First-principles data

| crystal | space group | experimental value | functional | remark | result |
|---|---|---|---|---|---|
| Hf3W3Al2C4 | P3m1 | - | SevenNet-l3i5 (machine-learned potential) | - | Voigt–Reuss–Hill shear modulus 43.58 GPa; E_VRH 120.4 GPa; C11 229.5 GPa; C12 137.7 GPa; C13 141.1 GPa; C33 221.1 GPa |
| Bi2O6ScTi | No. 146 | - | PET-OMat-S (machine-learned potential) | - | Voigt–Reuss–Hill shear modulus 37.89 GPa; E_VRH 101.8 GPa; C11 193.7 GPa; C12 114.5 GPa; C13 83.62 GPa; C33 105.3 GPa |
| O6PbSn2Sr | No. 25 | - | PBE | - | Voigt–Reuss–Hill shear modulus 70.57 GPa; E_VRH 177.9 GPa; ν_VRH 0.261; polycrystalline P-wave velocity 5.430 km s⁻¹; speed of sound (shear waves, polycrystal) 3.089 km s⁻¹ |
| CsGeCl3 | R3m | - | MACE-MPA-0 (machine-learned potential) | - | Voigt–Reuss–Hill shear modulus 6.06 GPa; E_VRH 14.99 GPa; C11 17.80 GPa; C12 5.04 GPa; C13 6.52 GPa; C33 13.77 GPa |
| wurtzite indium arsenide | - | InAs (F-43m): shear modulus 28 GPa, Young's modulus 74 GPa | LDA | doubtful | Voigt–Reuss–Hill shear modulus 25.43 GPa; E_VRH 67.00 GPa; C11 96.89 GPa; C12 50.49 GPa; C13 34.39 GPa; C33 117.7 GPa |
| rutile-type zirconia | No. 136 | ZrO2 (monoclinic, P21/c): shear modulus 97 GPa (polycrystal, extrapolated to zero porosity); ZrO2 (phase not stated): Young's modulus 205 GPa (structural ceramic) | rigid-ion Morse (force field) | - | Voigt–Reuss–Hill shear modulus 115.4 GPa; E_VRH 302.2 GPa; C11 335.7 GPa; C12 248.2 GPa; C13 183.1 GPa; C33 484.5 GPa |
| indium(I) iodide | No. 63 | - | LDA | - | Voigt–Reuss–Hill shear modulus 12.59 GPa; E_VRH 32.30 GPa |
| B1 indium nitride | - | - | PBE | - | Voigt–Reuss–Hill shear modulus 95.18 GPa; E_VRH 238.1 GPa; C11 251.7 GPa; C12 113.0 GPa; C44 117.7 GPa; ν_VRH 0.251 |